Calculated properties

At the r2SCAN level, Zr₄NiPt₃Ge₄ in Pm (uniaxial strain ε = +3% along [010]) shows a cell length a of 6.600 Å, a b-axis length of 4.075 Å, a c lattice constant of 7.561 Å, a density ρ of 10.61 g/cm³, a mean nearest-neighbour distance of 2.598 Å and a minimum distance from Pt to its nearest neighbors of 2.521 Å.